First-principles data

We ran r²SCAN+D3(BJ) on trigonal MoReS3Se (P3m1) and found that its E_form is -0.67 eV per atom.
We ran PBEsol on monoclinic Ag2Al2TeS3 (C2) and found that its E_form is -0.62 eV per atom.